DFT results

| formula | system | functional | remark | result |
|---|---|---|---|---|
| Si(100)-(2×1), with one F on each dimer atom | etch step (*Si)2(*SiF)Si• + C2F6(g) → (*Si)2(*SiF)SiF + CF3(CF2)(g) (the dangling bond taking F from C2F6), 1.18 nm² cell | rev-vdW-DF2//r2SCAN+rVV10 | not checked against measurements | adsorption energy of the reactant in the initial state, negative when bound -0.24 eV; reaction energy from the separated reactants to the separated products -0.33 eV; energy of the adsorbed products relative to the separated reactants, before desorption -0.54 eV; product desorption energy 0.21 eV |
| low-cristobalite SiO₂(101) with 4.9 single silanol groups per square nanometre | reaction O-SiMe3* + NH3 → O-H* + SiMe3(NH2) (inhibitor's displacement; following O-H* + SiMe3(NMe2) → O-SiMe3* + HNMe2; the grafted Si is bonded to one O of the surface), 1.63 nm² surface cell | rev-vdW-DF2//r2SCAN+rVV10 | not checked against measurements | ΔE_ads before reaction (negative if bound) -0.69 eV; reaction energy from separated reactants to separated products 1.00 eV; E(adsorbed products) − E(separated reactants), before desorption 0.19 eV; desorption energy of the gaseous product 0.81 eV |